[r²SCAN+rVV10] Al2SnTe (I-42d), (101) surface, ending in half a plane of Al over Te: position of filled surface states above the valence band edge = 0.34 eV, unoccupied surface-state position below the conduction band edge = 0.52 eV, half the trace of the surface stress tensor (tensile positive) = 1.5 N/m
[r²SCAN] Sr2CuFeO3S(101) (No. 129), top layer O, then Fe: position of filled surface states above the valence band edge = 0.38 eV, unoccupied surface-state position below the conduction band edge = 0.24 eV, half the trace of the surface stress tensor (tensile positive) = 1.3 N/m
[r²SCAN+rVV10] CsAgO (I4/mmm), (001) surface, ending in CsAgO over CsAgO: position of filled surface states above the valence band edge = 0.22 eV, half the trace of the surface stress tensor (tensile positive) = 0.3 N/m
[r²SCAN+rVV10] CaB3O3(OH)5·H2O(212) (No. 2), top layer H, then OH (out of BO3H3), CaOH2 (out of CaBO3H2), half a layer of O, H, half a layer of O, BO2 (out of CaBO3H2), BO, BO3H3, 2 H, BO2H2 (out of BO3H3), BO, CaBO3H2, 2 O and H: position of filled surface states above the valence band edge = 0.24 eV, half the trace of the surface stress tensor (tensile positive) = 0.2 N/m
[r²SCAN] catangasite (CTGS), (10-10) slab, top layer O, then Ca: position of filled surface states above the valence band edge = 1.22 eV, half the trace of the surface stress tensor (tensile positive) = -1.0 N/m
[r²SCAN] pyrite-type RuS2 (Pa-3), (100) surface, ending in S over Ru: position of filled surface states above the valence band edge = 0.24 eV, half the trace of the surface stress tensor (tensile positive) = 0.3 N/m
[r²SCAN] silver indium diphosphate(100) (No. 14), top layer O, then O and P: position of filled surface states above the valence band edge = 0.46 eV, half the trace of the surface stress tensor (tensile positive) = 0.7 N/m
[r²SCAN] lithium tetrachloroaluminate(100) (No. 14), top layer Cl, then Cl and Al: position of filled surface states above the valence band edge = 0.36 eV, half the trace of the surface stress tensor (tensile positive) = 0.1 N/m